Calculations on a free-standing (100) film of 4 cation layers cut from polar orthorhombic (Pca21) Hf0.5Zr0.5O2 (polar axis c, Hf and Zr in alternate planes, in-plane lattice relaxed, with areas as cut, bare, faces named by its polarization as cut) with r2SCAN+rVV10 (remark: this method missed its lab check; the film left that phase as it relaxed, and what it became depends on the search) yield a Δd_1,2/d_bulk (cation layers counted from the positive-polarization face) of -6.6 %, a Δd_2,3/d_bulk (cation layers counted from the positive-polarization face) of 5.4 % and a Δd_3,4/d_bulk (cation layers counted from the positive-polarization face) of -6.6 %.
Calculations on a freestanding (1̄01)-oriented monoclinic HfO₂ (P21/c) thin film with a thickness of 5 cation layers (bare) with r2SCAN+rVV10 (remark: this method missed its lab check) yield a surface relaxation of the metal-layer spacing d_1,2 compared with the bulk crystal (first layer outermost, mean of both surfaces) of -9.1 % and a surface relaxation of the metal-layer spacing d_2,3 compared with the bulk crystal (first layer outermost, mean of both surfaces) of 0.7 %.
With r2SCAN+rVV10, we obtain for a free-standing (211) slab of antipolar orthorhombic (Pbca) ZrO₂ with 5 cation layers (indexed on a 10.1 × 5.3 × 5.1 Å cell, with 4 H2O taken up on each face per 91 Å² cell) (remark: not checked against measurements) a surface relaxation of the metal-layer spacing d_1,2 compared with the bulk crystal (first layer outermost, mean of both surfaces) of 0.1 % and a surface relaxation of the metal-layer spacing d_2,3 compared with the bulk crystal (first layer outermost, mean of both surfaces) of -0.1 %.